hybrid DFT (HSE06) run on NbNi2Al5 (I4/mmm) finished: elastic modulus C33 = 252.4 GPa, elastic modulus C44 = 110.2 GPa, Poisson's ratio (Hill) = 0.228, isotropic aggregate VP = 7.286 km s⁻¹, polycrystalline shear wave velocity = 4.325 km s⁻¹, Debye characteristic temperature from elastic data = 594.3 K
DFT-PBEsol run on trigonal ScTiHfN (P-3m1, No. 164) finished: elastic modulus C33 = 228.8 GPa, elastic modulus C44 = 38.19 GPa, Poisson's ratio (Hill) = 0.294, isotropic aggregate VP = 5.226 km s⁻¹, polycrystalline shear wave velocity = 2.820 km s⁻¹, Debye characteristic temperature from elastic data = 375.1 K
DFT (r2SCAN) run on Nb3Al (P4/mmm) finished: elastic modulus C33 = 259.2 GPa, elastic modulus C44 = 55.00 GPa, Poisson's ratio (Hill) = 0.337, isotropic aggregate VP = 5.799 km s⁻¹, polycrystalline shear wave velocity = 2.873 km s⁻¹, Debye characteristic temperature from elastic data = 370.3 K [measured: Nb3Al (A15, Pm-3n): Debye temperature 283 K; Nb3Al (phase not stated): longitudinal speed of sound 5.64 km/s (polycrystal, 4.2 K)]
DFT-PBEsol run on HfFeSi (P4/nmm) finished: elastic modulus C33 = 277.0 GPa, elastic modulus C44 = 81.83 GPa, Poisson's ratio (Hill) = 0.278, isotropic aggregate VP = 5.405 km s⁻¹, polycrystalline shear wave velocity = 2.998 km s⁻¹, Debye characteristic temperature from elastic data = 407.1 K
DFT-PBEsol run on hexagonal La2AsTe (P63/mmc, No. 194) finished: elastic modulus C33 = 108.7 GPa, elastic modulus C44 = 51.46 GPa, Poisson's ratio (Hill) = 0.279, isotropic aggregate VP = 4.145 km s⁻¹, polycrystalline shear wave velocity = 2.294 km s⁻¹, Debye characteristic temperature from elastic data = 242.5 K
DFT-PBEsol run on ScHfNi4Al2 (P-6m2) finished: elastic modulus C33 = 214.1 GPa, elastic modulus C44 = 54.64 GPa, Poisson's ratio (Hill) = 0.327, isotropic aggregate VP = 5.463 km s⁻¹, polycrystalline shear wave velocity = 2.771 km s⁻¹, Debye characteristic temperature from elastic data = 382.7 K
hybrid DFT (HSE06) run on hexagonal Ti4MgSiC2 (P-6m2, No. 187) finished: elastic modulus C33 = 258.0 GPa, elastic modulus C44 = 64.12 GPa, Poisson's ratio (Hill) = 0.225, isotropic aggregate VP = 7.996 km s⁻¹, polycrystalline shear wave velocity = 4.763 km s⁻¹, Debye characteristic temperature from elastic data = 652.2 K
DFT-PBEsol run on B11 TiAg (P4/nmm) finished: elastic modulus C33 = 165.2 GPa, elastic modulus C44 = 65.94 GPa, Poisson's ratio (Hill) = 0.329, isotropic aggregate VP = 4.869 km s⁻¹, polycrystalline shear wave velocity = 2.456 km s⁻¹, Debye characteristic temperature from elastic data = 321.6 K
DFT-PBEsol run on tetragonal Li2BaSiO4 (I-42m, No. 121) finished: elastic modulus C33 = 133.7 GPa, elastic modulus C44 = 31.02 GPa, Poisson's ratio (Hill) = 0.317, isotropic aggregate VP = 5.861 km s⁻¹, polycrystalline shear wave velocity = 3.033 km s⁻¹, Debye characteristic temperature from elastic data = 439.3 K
DFT (r2SCAN) run on tetragonal BaRu2SbP (I4mm, No. 107), lattice fixed to that of BaRu2AsP finished: elastic modulus C33 = 99.03 GPa, elastic modulus C44 = 51.49 GPa, Poisson's ratio (Hill) = 0.303, isotropic aggregate VP = 4.692 km s⁻¹, polycrystalline shear wave velocity = 2.492 km s⁻¹, Debye characteristic temperature from elastic data = 302.0 K
DFT-PBEsol run on trigonal Li3AgLu4Se8 (P-3m1, No. 164) finished: elastic modulus C33 = 92.47 GPa, elastic modulus C44 = 21.68 GPa, Poisson's ratio (Hill) = 0.262, isotropic aggregate VP = 3.601 km s⁻¹, polycrystalline shear wave velocity = 2.046 km s⁻¹, Debye characteristic temperature from elastic data = 242.6 K
DFT (r2SCAN) run on tetragonal HfCoGe2 (P4/nmm, No. 129) finished: elastic modulus C33 = 201.3 GPa, elastic modulus C44 = 103.7 GPa, Poisson's ratio (Hill) = 0.247, isotropic aggregate VP = 5.069 km s⁻¹, polycrystalline shear wave velocity = 2.938 km s⁻¹, Debye characteristic temperature from elastic data = 388.4 K
HSE06+D3 run on rhombohedral CBrN (R3m, No. 160), lattice fixed to that of CIN finished: elastic modulus C33 = 29.38 GPa, elastic modulus C44 = 0.99 GPa, Poisson's ratio (Hill) = 0.161
PBEsol0 run on rhombohedral AgIn4I5 (R-3m, No. 166) finished: elastic modulus C33 = 28.34 GPa, elastic modulus C44 = 12.84 GPa, Poisson's ratio (Hill) = 0.392, isotropic aggregate VP = 2.259 km s⁻¹, polycrystalline shear wave velocity = 0.951 km s⁻¹, Debye characteristic temperature from elastic data = 95.96 K
hybrid DFT (HSE06) run on rhombohedral ScAsO3 (R3m, No. 160) finished: elastic modulus C33 = 99.15 GPa, elastic modulus C44 = 23.29 GPa, Poisson's ratio (Hill) = 0.341, isotropic aggregate VP = 5.980 km s⁻¹, polycrystalline shear wave velocity = 2.939 km s⁻¹, Debye characteristic temperature from elastic data = 402.4 K
DFT (r2SCAN) run on rhombohedral ordered In0.25Ga0.75P0.5As0.5 (R3m, No. 160), pressurized to 8 GPa finished: elastic modulus C33 = 203.0 GPa, elastic modulus C44 = 37.94 GPa, Poisson's ratio (Hill) = 0.314, isotropic aggregate VP = 5.623 km s⁻¹, polycrystalline shear wave velocity = 2.931 km s⁻¹, Debye characteristic temperature from elastic data = 354.5 K
DFT (r2SCAN) run on HfW2N (P4/nmm), on the lattice of HfTa2N finished: elastic modulus C33 = 367.2 GPa, elastic modulus C44 = 100.4 GPa, Poisson's ratio (Hill) = 0.272, isotropic aggregate VP = 4.736 km s⁻¹, polycrystalline shear wave velocity = 2.652 km s⁻¹, Debye characteristic temperature from elastic data = 355.5 K
DFT (LDA) run on Ga2SeTe2 (R-3m) finished: elastic modulus C33 = 50.01 GPa, elastic modulus C44 = 11.25 GPa, Poisson's ratio (Hill) = 0.366
DFT-PBEsol run on tetragonal Y2Cu4As5 (I4/mmm, No. 139) finished: elastic modulus C33 = 135.3 GPa, elastic modulus C44 = 51.22 GPa, Poisson's ratio (Hill) = 0.299, isotropic aggregate VP = 4.844 km s⁻¹, polycrystalline shear wave velocity = 2.594 km s⁻¹, Debye characteristic temperature from elastic data = 334.0 K
DFT (r2SCAN) run on tetragonal Pd7Cu (I4/mmm, No. 139), lattice fixed to that of Ag7Cu finished: elastic modulus C33 = 101.8 GPa, elastic modulus C44 = 36.99 GPa, Poisson's ratio (Hill) = 0.358, isotropic aggregate VP = 3.340 km s⁻¹, polycrystalline shear wave velocity = 1.570 km s⁻¹, Debye characteristic temperature from elastic data = 206.3 K
DFT (r2SCAN) run on tetragonal CdAl2O4 (P-42m, No. 111) finished: elastic modulus C33 = 183.2 GPa, elastic modulus C44 = 31.72 GPa, Poisson's ratio (Hill) = 0.345
DFT-PBEsol run on tetragonal V3Ta2Al (P4/mmm, No. 123), lattice fixed to that of V3W2Al finished: elastic modulus C33 = 327.8 GPa, elastic modulus C44 = 62.61 GPa, Poisson's ratio (Hill) = 0.353, isotropic aggregate VP = 5.460 km s⁻¹, polycrystalline shear wave velocity = 2.600 km s⁻¹, Debye characteristic temperature from elastic data = 359.8 K
hybrid DFT (HSE06) run on Sc3SnO2 (P63/mmc) finished: elastic modulus C33 = 222.0 GPa, elastic modulus C44 = 84.85 GPa, Poisson's ratio (Hill) = 0.233, isotropic aggregate VP = 6.657 km s⁻¹, polycrystalline shear wave velocity = 3.929 km s⁻¹, Debye characteristic temperature from elastic data = 529.9 K
hybrid DFT (HSE06) run on RbMgAs (P4/nmm) finished: elastic modulus C33 = 30.76 GPa, elastic modulus C44 = 12.63 GPa, Poisson's ratio (Hill) = 0.213, isotropic aggregate VP = 3.695 km s⁻¹, polycrystalline shear wave velocity = 2.231 km s⁻¹, Debye characteristic temperature from elastic data = 239.5 K